First-principles data

r2SCAN+rVV10 predicts that a C atom (in a molecule with no bond to the surface; bonded to H, 2 C and Co; one of 5 alike) of intact adsorbed CoCp(CO)2 on amorphous SiO2 surface at a coverage of 4.1 OH per nm² (0.69 nm⁻² coverage) (remark: one small patch, and a learned potential made the glass; the surface is metastable, as it has a lower form) has a bond length C-H of 1.08 Å, a shortest bond length C-C of 1.41 Å, a longest bond length C-C of 1.44 Å, a bond length C-Co of 2.09 Å and a height above the adsorbate-free surface's top heavy atom of -1.1 Å. r2SCAN+rVV10 predicts that a C atom (in C2H2; bonded to H and C, and to Al of the surface) of reacted C2H2 (turned into C2H3O (with OH from the slab, on Al)) on amorphous Al2O3 surface at a coverage of 7.2 OH per nm² (0.90 nm⁻² coverage) (remark: one small patch, and a learned potential made the glass; the surface is metastable, as it has a lower form; other products may be lower) has a bond length C-H of 1.09 Å, a bond length C-C of 1.33 Å, a bond length C-Al (to the surface) of 1.95 Å and a height above the adsorbate-free surface's top heavy atom of 0.1 Å. r2SCAN+rVV10 predicts that a C atom (bonded to H, C and N; one of 2 alike) of intact adsorbed 1,3-dimethylimidazol-2-ylidene on Si(100)-(2×1) with the dangling bond of every dimer atom saturated by one Cl (0.85 nm⁻² coverage) (remark: a bond of the surface opens) has a bond length C-H of 1.08 Å, a bond length C-C of 1.36 Å, a bond length C-N of 1.37 Å and a height above the adsorbate-free surface's top heavy atom of 2.2 Å. r2SCAN+rVV10 predicts that a C atom (in C2H5S; bonded to 2 H, C and S) of the adsorbed product of the step OH* + EtSH → SEt* + H2O on hydroxylated m-HfO2(-111) with terminal and bridging OH coverages of 2.3 and 2.3 nm⁻² (0.76 nm⁻² coverage) (remark: the product may have lower forms) has a bond length C-H of 1.09 Å, a bond length C-C of 1.52 Å, a bond length C-S of 1.83 Å and a height above the adsorbate-free surface's top heavy atom of 1.3 Å.